* Si(100)-(2×1), with one Cl on each dimer atom, etch step Cl(g) → Cl (on its neighbour Si), with none of the surface's bonds parted (the first reaction of Cl• near the Si-Si back bond of (*O)(*Si)(*SiCl)SiCl; O inserted in one of its back bonds), 1.18 nm² cell: HSE06-D3(BJ)//r2SCAN+rVV10 (remark: this method missed its lab check on barriers; another bond may react more easily; its electronic state is in doubt; semilocal DFT tends to lower or remove radicals' barriers; the etchant has already bound at the start; the path was followed in a higher electronic state; the saddle may be that of another motion) activation barrier (from the start of the path) 0.44 eV
* α-cristobalite SiO2(101) with a single-silanol surface concentration of 4.9 × 10¹⁴ cm⁻², reaction O-SiMe2Cl* + H2O → O-SiMe2(OH)* + HCl (co-reactant's ligand exchange; following O-H* + SiMe2Cl2 → O-SiMe2Cl* + HCl; the grafted Si is bonded to one O of the surface), periodic cell with a 1.63 nm² cross section: r2SCAN+rVV10 (remark: this method missed its lab check on barriers; a higher saddle may lie on the way) activation barrier (from the adsorbed state) 1.01 eV, transition-state energy (relative to the separated reactants) 0.26 eV, reverse barrier (from the adsorbed products) 0.95 eV